r2SCAN+rVV10 run on GaN in the flat-layer P6_3/mmc-type hexagonal structure (planarity imposed), 8.33% of cation sites occupied by Sc, clamped to the wurtzite phase's (0001) plane at -1% biaxial strain, one quasi-random Ga44Sc4N48 cell finished: effective coordination number around Ga = 3.0, average bond length of Ga = 1.826 angstrom, effective coordination number around Sc = 4.1, average bond length of Sc = 2.032 angstrom, effective coordination number around N = 3.0, average bond length of N = 1.836 angstrom
r2SCAN+rVV10 run on sphalerite-type GaN with Er occupying 16.7% of the cation sublattice, stress-free, one quasi-random Ga40Er8N48 cell finished: effective coordination number around Ga = 4.0, average bond length of Ga = 1.959 angstrom, effective coordination number around Er = 4.0, average bond length of Er = 2.188 angstrom, effective coordination number around N = 3.8, average bond length of N = 1.979 angstrom
r2SCAN+rVV10 run on wurtzite GaN with Ca on 12.5% of the cation sites and Ti on 12.5% of the cation sites, stress-free, one quasi-random Ga36Ca6Ti6N48 cell finished: effective coordination number around Ga = 3.9, average bond length of Ga = 1.952 angstrom, effective coordination number around Ti = 3.9, average bond length of Ti = 1.931 angstrom, effective coordination number around Ca = 4.0, average bond length of Ca = 2.263 angstrom
r2SCAN+rVV10 run on wz-GaN:Mg,Nb with 16.7% Mg and 8.33% Nb as percentages of all cation sites, stress-free, one quasi-random Ga36Mg8Nb4N48 cell finished: effective coordination number around Ga = 3.9, average bond length of Ga = 1.948 angstrom, effective coordination number around Mg = 3.9, average bond length of Mg = 2.049 angstrom, effective coordination number around Nb = 3.9, average bond length of Nb = 1.948 angstrom
r2SCAN+rVV10 run on GaN in the flat-layer P6_3/mmc-type hexagonal structure (planarity imposed), 4.17% of cation sites occupied by In, stress-free, one quasi-random Ga46In2N48 cell finished: effective coordination number around Ga = 3.5, average bond length of Ga = 1.935 angstrom, effective coordination number around In = 4.2, average bond length of In = 2.126 angstrom, effective coordination number around N = 3.4, average bond length of N = 1.940 angstrom
r2SCAN+rVV10 run on layered hexagonal phase of GaN containing calcium at 4.17% and hafnium at 4.17% of the cation sites, constrained to stay flat, stress-free, one quasi-random Ga44Ca2Hf2N48 cell finished: effective coordination number around Ga = 3.6, average bond length of Ga = 1.952 angstrom, effective coordination number around Ca = 4.6, average bond length of Ca = 2.249 angstrom, effective coordination number around Hf = 4.6, average bond length of Hf = 2.089 angstrom
r2SCAN+rVV10 run on sphalerite-type Ga0.75Sc0.25N with B occupying 4.17% of the cation sublattice, stress-free, one quasi-random Ga34Sc12B2N48 cell finished: effective coordination number around Ga = 4.0, average bond length of Ga = 1.956 angstrom, effective coordination number around Sc = 4.0, average bond length of Sc = 2.066 angstrom, effective coordination number around B = 3.9, average bond length of B = 1.651 angstrom
r2SCAN+rVV10 run on polar orthorhombic (Pca21) ZrO2 with Ga on 12.5% of the cation sites and Ta on 12.5% of the cation sites, stress-free, one quasi-random Zr24Ga4Ta4O64 cell finished: effective coordination number around Ga = 5.2, average bond length of Ga = 1.996 angstrom, effective coordination number around Zr = 6.4, average bond length of Zr = 2.126 angstrom, effective coordination number around Ta = 6.2, average bond length of Ta = 2.025 angstrom